DFT results

| crystal | symmetry | functional | remark | average electron effective mass [m₀] |
|---|---|---|---|---|
| ordered MgSn0.5Ge0.5As2 | I-4 | TM | - | 0.09 |
| WSeCl4 | P-1 | rVV10 | doubtful | 2.67 |
| Ag2CoBr4 | I-42m | PBEsol+U | doubtful | 6.92 |
| BaSr2SiO5 | Fmmm | DFT-r2SCAN | doubtful: two programs disagree under PBEsol | 1.22 |
| ordered FrLiHgTe0.5Se1.5 | C2 | DFT-r2SCAN | - | 0.15 |
| BiSbF6 | Amm2 | EV93 | - | 1.07 |
| HfSi2GeO8 | Cmm2 | DFT-r2SCAN | - | 0.48 |
| MgSeO4 (magnesium selenate) | Pmn2_1 | DFT-PBEsol | - | 0.48 |
| ZnCd5S4Se2 | Cm | DFT-PBEsol | - | 0.10 |
| In3YSb2S6 | Cm | DFT-r2SCAN | doubtful | 0.44 |
| ordered InP0.8As0.2 | Imm2 | DFT-PBEsol | - | 0.03 |
| Mo2SnPbO8 | P2_1 | GAM | doubtful | 3.49 |
| YAgTe2 | P-3m1 | DFT (LDA) | doubtful: the gap is so narrow that the bands may be inverted | 0.29 |
| ordered Mg0.5Zn0.5SiSb0.5P1.5 | P1 | N12 | - | 0.31 |
| Li2SrO2 | P-3m1 | DFT-r2SCAN | - | 0.74 |
| Rb4KAgTe2H2 | I4/mmm | DFT-r2SCAN | - | 0.37 |
| BeZnCd2S4 | P-42m | DFT-r2SCAN | - | 0.22 |
| Ca2AsF | Pmmn | DFT-r2SCAN | - | 0.32 |
| LiTaSe2 | P-6m2 | SCAN | - | 0.56 |
| CdGa4Sb4Te | R3m | r2SCAN+D3(BJ)-ATM | - | 0.03 |
| CaLaAsSe | R3m | DFT-PBEsol | - | 0.31 |
| ScTaO4 (scandium orthotantalate) | Pnc2 | EV93 | - | 1.70 |
| ordered In0.5Al0.5Se | P-1 | DFT-r2SCAN | - | 0.35 |
| CsTlTaSI5 | Imm2 | DFT-PBEsol | doubtful | 0.70 |
| ordered In0.125Ga0.875Se0.75S0.25 | P3m1 | DFT (LDA) | - | 0.13 |
| Tl3TeI | C2/m | DFT (LDA) | - | 0.24 |
| Ba5Bi2O2 | P4/mmm | WC | doubtful: the gap is so narrow that the bands may be inverted | 0.14 |
| ordered Cd0.25Mg0.75Se0.25Te0.75 | Amm2 | mBEEF | - | 0.20 |
| ordered In0.8Al0.2P0.8As0.2 | Imm2 | DFT-PBEsol | - | 0.07 |
| B2NP | P-4m2 | GFN1-xTB (tight binding) | doubtful | 0.62 |
| ordered FrNaTe0.5Se0.5 | Imma | DFT-r2SCAN | - | 0.22 |
| YTaO4 (yttrium orthotantalate) | C2/m | r2SCAN+D3(BJ)-ATM | - | 1.09 |